We ran r2SCAN+rVV10 on ScGe2SbSe2S3 (Cm) and found that its CBM effective mass is 0.38 m_0.
We ran Stillinger-Weber (force field) on Hg4CdS5 (R3m) and found that its volume per atom is 25.1 Å3/atom.
We ran LDA on MgCu2PbTe4 (I-42m) (remark: without LO-TO splitting) and found that its top zone-centre optical mode is 284 1/cm.
When SrRu2GeAs (I4mm) (+1% (001) biaxial strain) is calculated with PET-OMat-S (machine-learned potential), the volume per atom is 20.0 Å3/atom.
We ran PBEsol on SnGe3Si6 (I-4m2) ([110] axis strained uniaxially by -2%) and found that its lowest optical phonon frequency at Γ (imaginary shown as negative) is 61.09 1/cm.
When LiCd2GaS4 (I-42m) (+3% (001) biaxial strain) is calculated with PET-OMat-S (machine-learned potential) (remark: without LO-TO splitting), the top zone-centre optical mode is 317 1/cm.
We ran r²SCAN on Mo2CSi (Imm2) and found that its volume per atom is 12.0 Å3/atom.
When Mg2HgZn5S8 (P3m1) is calculated with PET-OMat-S+D3(BJ) (machine-learned potential), the volume per atom is 20.9 Å3/atom.
We ran r2SCAN+rVV10 on Pt3TeO2Se3 (Cm) and found that its ΔH_f is -0.39 eV/atom.
When Hf4RhCd (P4/mmm) is calculated with r²SCAN, the ρ is 12.76 g/cc, the mean NN distance is 2.948 Å, the unit-cell parameter a is 3.249 Å, the cell length c is 11.46 Å and the mean bond length between the Cd site and its 12 nearest neighbours is 3.140 Å.
We ran PBEsol+D3(BJ)-ATM on vacancy-ordered double perovskite cesium tin(IV) bromide (remark: doubtful) and found that its static k value is 6.6.
When Ga2Al2As3Sb (C2) is calculated with optB88-vdW (remark: doubtful: it includes the strain energy of another functional's geometry), the ΔH_f is -0.37 eV/atom.
We ran r²SCAN on Mg3BN3 (magnesium boronitride) (P4/mmm) ([001] axis strained uniaxially by -1%) and found that its lowest optical phonon frequency at Γ (imaginary shown as negative) is 151.4 1/cm.
When In2Ga2Al3P7 (R3m) is calculated with r²SCAN, the unit-cell parameter a is 3.951 Å, the cell length c is 68.03 Å, the ρ is 3.612 g/cc and the mean NN distance is 2.387 Å.
We ran r²SCAN on Li2CdI4 (C2/m) (remark: doubtful) and found that its hole effective mass (harmonic mean over directions) is 1.293 m_0.
When Cd3ZnO4 (P-43m) (+0.5% (110) biaxial strain) is calculated with WC, the volume per atom is 15.1 Å3/atom.
We ran PBEsol on CaYSeS (R3m) (remark: without LO-TO splitting) and found that its top zone-centre optical mode is 280 1/cm.
We ran PBEsol on TiMo2Si6 (C222) and found that its volume per atom is 13.4 Å3/atom.
We ran PET-OMat-S (machine-learned potential) on In3AlAs3Sb (Pmm2) and found that its Voigt–Reuss–Hill shear modulus is 25.97 GPa, its Hill-averaged Young's modulus is 66.10 GPa, its Poisson's ratio ν_H in the Hill approximation is 0.273, its empirically predicted hardness H_V is 3.921 GPa, its v_L (polycrystal) is 4.067 km s⁻¹ and its shear sound speed (polycrystalline) is 2.274 km s⁻¹.
When HfGeO4 (hafnium germanate) (I41/a) ([100] axis strained uniaxially by -1.2%) is calculated with PBEsol (remark: without LO-TO splitting), the top zone-centre optical mode is 778 1/cm.
When InAg4Sn (C2/m) is calculated with PBEsol, the ΔH_f is -0.03 eV/atom.
We ran r²SCAN on NaRa2O6Br (Fm-3m) (-1.5% (001) biaxial strain) (remark: without LO-TO splitting) and found that its top zone-centre optical mode is 635 1/cm.
We ran evGW0@r2SCAN on Ag2HgGeS4 (I-42m) and found that its theoretical energy gap is 1.20 eV.
We ran HSE06+D3 on BSeCl (Amm2) and found that its largest normal-mode wavenumber at the simulation cell's Brillouin-zone center is 1045 1/cm.